Formula	Symmetry	Method	Remark	ΔE_mix vs. P-3m1 W2MoO9 and P-3m1 Re2MoO9 [meV/atom]
ReWMoO9	#156	r2SCAN+rVV10	doubtful: the cell and its end members may not have kept one structure	-0.247